ordered Hg₀.₅Cd₀.₅S₀.₇₅Se₀.₂₅ (space group P3m1, no. 156)
functional: PBEsol
volume: 26.0 Å³ per atom

Br1 Cl2 Na3 (space group P-6m2, no. 187), +1.5% isotropic strain within the (0001) plane
functional: SevenNet-0 (machine-learned potential)
volume: 25.4 Å³ per atom

Co1 Ni1 Si4 (space group R-3m, no. 166), -2.4% isotropic strain within the (0001) plane
functional: GFN1-xTB (tight binding)
remark: doubtful: it relaxed to a cell whose proportions differ from the given one's by over 8%
volume: 15.1 Å³ per atom

ordered Ge₀.₂₅Si₀.₇₅ (space group P2₁/m, no. 11), at 3 GPa
functional: r2SCAN
volume: 20.2 Å³ per atom